DFT results

r²SCAN+D3(BJ)-ATM predicts that SnTiNb2S8 [P3m1] (same cell size and shape as SnZrNb2S8) has a density of states within about 0.4 eV of the Fermi energy of 0.391 states/eV per atom.